CuZnO2 [No. 26] by rSCAN => magnetic moment 0.3 Bohr magnetons per atom
TiOF [R-3m] by GGA-PBE => magnetic moment 0.3 Bohr magnetons per atom
ordered Na0.5Li0.5CrF4 [No. 71], +2.4% biaxial strain in the (100) plane, other dimensions held by revPBE => magnetic moment 0.5 Bohr magnetons per atom
YV3B4O12 [No. 155] by PBE+U => magnetic moment 0.1 Bohr magnetons per atom
Fe9PtSn2 [No. 65], +3.6% uniaxial strain along [100] by GGA-PBEsol => magnetic moment 1.8 Bohr magnetons per atom
Pb2SnV6O18 [No. 160] by r²SCAN => magnetic moment 0.0 Bohr magnetons per atom
Co2NiCu2Al5 [No. 99], +1.5% biaxial strain in the (001) plane by LDA (VWN) => magnetic moment 0.0 Bohr magnetons per atom
MgMnSe2 [No. 115], at 1 GPa by PBE+U => magnetic moment 0.0 Bohr magnetons per atom
Co2Ni [No. 164] by GGA-PBEsol => magnetic moment 1.3 Bohr magnetons per atom
VTaTe4 [No. 10] by GGA-PBE => magnetic moment 0.2 Bohr magnetons per atom
Zn2TiMnO6 [No. 123], on the lattice of Cd2TiMnO6 by PBE+U => magnetic moment 0.3 Bohr magnetons per atom
MnZn4 [No. 229], +2% uniaxial strain along [001] by GGA-PBE (remark: not the ground state) => magnetic moment 0.0 Bohr magnetons per atom